aluminium selenide (Al2Se3) (#44), at 600 K | r2SCAN+rVV10 | median mean free path of heat-carrying phonons 21 nm | median vg (heat carriers) 2.2 km s⁻¹ | median heat-carrier lifetime 9.4 ps
CsS2Sm (#166) | r2SCAN+rVV10 (remark: without LO-TO splitting) | maximum zone-center phonon frequency (no LO-TO splitting) 270 1/cm